DFT results

orthorhombic In₂GaAs₃ (No. 44), keeping the In₂GaP₃ lattice | DFT-PBEsol (remark: without LO-TO splitting) | highest phonon wavenumber at q = 0 (without LO–TO splitting): 293 cm⁻¹
tetragonal InB₂P₂As (No. 119) | PET-OMat-S (machine-learned potential) (remark: without LO-TO splitting) | highest phonon wavenumber at q = 0 (without LO–TO splitting): 652 cm⁻¹